{"formula": "KVCl4", "sg": "I-4", "xc": "hybrid DFT (HSE06)", "maximum absolute site-projected moment within V spheres [μ_B]": 1.66}
{"formula": "NiFe2V3(PO4)6", "sg": "P1", "xc": "hybrid DFT (HSE06)", "maximum absolute site-projected moment within Fe spheres [μ_B]": 3.56, "maximum absolute site-projected moment within Ni spheres [μ_B]": 1.73, "maximum absolute site-projected moment within V spheres [μ_B]": 0.81}
{"formula": "RbLi2CeBr6", "sg": "R-3", "xc": "hybrid DFT (HSE06)", "maximum absolute site-projected moment within Ce spheres [μ_B]": 0.99}
{"formula": "Fe2P5O16", "sg": "P2/c", "xc": "hybrid DFT (HSE06)", "maximum absolute site-projected moment within Fe spheres [μ_B]": 4.02}
{"formula": "V3O5F", "sg": "P2/m", "xc": "hybrid DFT (HSE06)", "maximum absolute site-projected moment within V spheres [μ_B]": 1.46}
{"formula": "NaNiCo3O8", "sg": "C2/m", "xc": "hybrid DFT (HSE06)", "maximum absolute site-projected moment within Co spheres [μ_B]": 1.03}
{"formula": "Be3Mn4Si3O12Te", "sg": "P-43n", "xc": "hybrid DFT (HSE06)", "maximum absolute site-projected moment within Mn spheres [μ_B]": 4.13}
{"formula": "CuNiSe2", "sg": "Pc", "xc": "hybrid DFT (HSE06)", "maximum absolute site-projected moment within Ni spheres [μ_B]": 1.23, "maximum absolute site-projected moment within Cu spheres [μ_B]": 0.13}
{"formula": "Cs3PtO4", "sg": "I4/mmm", "xc": "hybrid DFT (HSE06)", "maximum absolute site-projected moment within Pt spheres [μ_B]": 0.90, "maximum absolute site-projected moment within O spheres [μ_B]": 0.40}
{"formula": "Sr2CrN3", "sg": "Cmcm", "xc": "hybrid DFT (HSE06)", "maximum absolute site-projected moment within Cr spheres [μ_B]": 0.42}
{"formula": "Ba6Ni7F26", "sg": "Immm", "xc": "hybrid DFT (HSE06)", "maximum absolute site-projected moment within Ni spheres [μ_B]": 1.75}
{"formula": "Rb3YF7", "sg": "Cm", "xc": "hybrid DFT (HSE06)", "maximum absolute site-projected moment within F spheres [μ_B]": 0.48}
{"formula": "FrKF4", "sg": "C2/c", "xc": "hybrid DFT (HSE06)", "maximum absolute site-projected moment within F spheres [μ_B]": 0.48}
{"formula": "Nd5Co2O12", "sg": "P1", "xc": "hybrid DFT (HSE06)", "remark": "4f moments left out", "maximum absolute site-projected moment within Co spheres [μ_B]": 1.77, "maximum absolute site-projected moment within O spheres [μ_B]": 0.12}
{"formula": "SrFe4P12 skutterudite", "xc": "hybrid DFT (HSE06)", "maximum absolute site-projected moment within Fe spheres [μ_B]": 0.66}
{"formula": "SrFeCr2O8", "sg": "C2/m", "xc": "hybrid DFT (HSE06)", "maximum absolute site-projected moment within Fe spheres [μ_B]": 3.45}